Within r2SCAN with spin–orbit coupling, holes in BaMg2Ti2O7 (space group Imm2) is found to have a thermopower S with 1e+18 carriers/cm³ at 600 K of 727 μV K⁻¹, a thermopower S with 1e+19 carriers/cm³ at 600 K of 528 μV K⁻¹, a thermopower S with 1e+20 carriers/cm³ at 600 K of 330 μV K⁻¹ and a thermopower S with 1e+21 carriers/cm³ at 600 K of 138 μV K⁻¹.
Within r2SCAN meta-GGA, SrMgGe (space group Pnma) (at 600 K) is found to have a phonon frequency at which cumulative κ_lat reaches 50% of the total of 57 1/cm and a phonon frequency at which cumulative κ_lat reaches 90% of the total of 105 1/cm.